GGA-PBEsol predicts that a neutral oxygen-site vacancy (V$_{O}$) (next to 1 Al, 2 Ga and 1 In) in AlGa$_{2}$InO$_{6}$ (Cm, no. 8) (supercell of 30 atoms) has an average outward relaxation of the first-neighbor shell around the defect of -0.050 Å and a maximum host-atom displacement of 0.525 Å.